crystal & symmetry & method & remark & highest optical phonon frequency at Γ [1/cm] \\
\hline
SrMgS$_2$ & Pmmn & DFT (PBEsol) & without LO-TO splitting & 399 \\